tetragonal Cd5S3Se2 in No. 119, +2% [001] uniaxial strain
functional: LDA
E_strain: 0.800 meV per atom
uniaxial stress (tension positive): 0.537 GPa

tetragonal MgCdPt2In2 in No. 115, biaxial ε_∥ = +2%, (001) plane
functional: HSE06
remark: doubtful
E_strain: 4.635 meV per atom

KTlS3 in Cmc21, +1.12% shear strain between [001] and [010]
functional: r2SCAN+D4+SOC
E_strain: 0.094 meV per atom
shearing stress: 0.102 GPa

B3 BeS, biaxially strained by -1.5% in the (111) plane, cell otherwise fixed
functional: PBEsol
E_strain: 5.208 meV per atom
⟨σ_∥⟩ (tension positive): -3.975 GPa

trigonal WMo2S5Te in No. 156, biaxially strained by +1% in the (0001) plane, cell otherwise fixed
functional: rVV10
E_strain: 2.828 meV per atom
⟨σ_∥⟩ (tension positive): 2.277 GPa

rhombohedral Ga2NP in No. 160, biaxial ε_∥ = -1.5%, (0001) plane
functional: SevenNet-0 (machine-learned potential)
E_strain: 2.929 meV per atom
⟨σ_∥⟩ (tension positive): -1.898 GPa

InAlPAs in Pmm2, +0.75% uniaxial strain along [001]
functional: LDA
E_strain: 0.246 meV per atom
uniaxial stress (tension positive): 0.472 GPa

hexagonal LuAuGe in No. 186, +2% [1-100] uniaxial strain
functional: r2SCAN
E_strain: 2.750 meV per atom
uniaxial stress (tension positive): 2.145 GPa

tetragonal MgCu2GeSe4 in No. 121, -3% [001] uniaxial strain
functional: PET-OMat-S (machine-learned potential)
E_strain: 2.258 meV per atom
uniaxial stress (tension positive): -0.981 GPa

monoclinic MgZnO2 in No. 12, -2% [010] uniaxial strain
functional: PBEsol
E_strain: 3.435 meV per atom
uniaxial stress (tension positive): -5.354 GPa

Cd2Zn2S3Te in R3m, -2% biaxial strain in the (0001) plane
functional: r2SCAN+D4
E_strain: 6.488 meV per atom
⟨σ_∥⟩ (tension positive): -2.201 GPa

Rb3TlCl4 in I4/mmm, +1.5% biaxial strain in the (100) plane
functional: PET-OMat-S (machine-learned potential)
E_strain: 1.831 meV per atom
⟨σ_∥⟩ (tension positive): 0.504 GPa